Ta2Ni4Zn3 [P-3m1] by r2SCAN -> states at Fermi level with spin-orbit coupling 0.65 per eV per atom, cohesive energy with spin-orbit coupling 4.38 eV/atom
Ni5S4 [I-42m] by r2SCAN -> volume 14.4 Å³ per atom
Mo2ZnBa3O9 [C2] by r2SCAN+U -> mean spins with what they induce (Mo) 1 μB
BaPdH4 [Cmcm] by r2SCAN -> resistivity times mean free path along worst axis 48.2 ×10⁻¹⁶ Ω m²
CaCu2Al10 [Fmmm] by r2SCAN -> mean Bader charge (Ca) 1.32 e, mean Bader charge (Cu) -1.36 e, mean Bader charge (Al) 0.14 e
WNi9Si2 [P4/mmm] by r2SCAN -> interband ε2 (0.5 eV) 41, interband ε2 (0.75 eV) 51, interband ε2 (1 eV) 45, interband ε2 (1.25 eV) 46, interband ε2 (1.5 eV) 54, interband ε2 (2 eV) 32
Al3Cu4 [R-3] by r2SCAN -> shear modulus 52.1 GPa, Young's modulus 139 GPa, Poisson ratio 0.34, density 6.30 g/cm³, hydrostatic bulk modulus 142 GPa, universal anisotropy index 9.0; vs experiment: Al3Cu4 (ζ): density 5.6 g/cm³
Fe2SrO4 [P2_1/c] by HSE06 -> sizes of the largest moments within atomic spheres (Fe) 3.73 μB